DFT results

A surface Al atom (bonded to 3 O, and to F of the adsorbate; 0.3 Å above the adsorbate-free surface's top heavy atom) beside intact adsorbed SiF4 on clean (0001)-oriented α-Al₂O₃ surface (θ = 0.73 nm⁻²) was studied in HSE06 ΔSCF on r2SCAN+rVV10 geometries (remark: its lab check passed, but had no case like this; partly dissociated, with a bond stretched by over 18%; a bond of the surface opens), where its Al 2p3/2 chemical shift referenced to the substrate's own Al 2p3/2 line equals 0.39 eV.